Computed values

*Al(CH3)Cl2 → *Al(CH3)Cl + *Cl on the Al/Rh-terminated RhAl(110) facet by r2SCAN+rVV10//rev-vdW-DF2 (remark: the same calculation in rev-vdW-DF2 missed its lab check; no saddle was found on the path; the top lies below the separated reactants or products) → E_max(proposed path) − E(adsorbed reactant) -0.02 eV, barrier along the proposed path, relative to the gas-phase reactant -2.09 eV
decomposition of surface-bound SiH4 to surface-bound SiH3 and H on Rh(111) with 4.0 coadsorbed Cl atoms per nm², lateral cell area: 1.01 nm² by r2SCAN+rVV10//rev-vdW-DF2 (remark: the same calculation in rev-vdW-DF2 missed its lab check on clean surfaces' barriers; an adsorbed state may be short-lived; it may split as it lands; no saddle was found on the path; the slab's lower magnetic state isn't used; further bonds break past the saddle) → E_max(proposed path) − E(adsorbed reactant) 0.09 eV
the reaction Ti(HF)(NH)F2* → Ti(NH)F2* + HF* on N/Ti-terminated TiN(100) by RPBE//rev-vdW-DF2 (remark: freeing the products takes more than this barrier; no saddle, as the path falls straight to the products; a reactant or product has no intact minimum; the top lies below the separated reactants or products) → E_max(proposed path) − E(adsorbed reactant) -0.19 eV
MoO2(NH2)Cl* → MoO2(HCl)(NH)* on the Mo/N-terminated β-Mo2N(001) surface by RPBE//rev-vdW-DF2 (remark: the program warned about an electronic state; probably too high; no saddle, and the path may rise further) → E_max(proposed path) − E(adsorbed reactant) 2.68 eV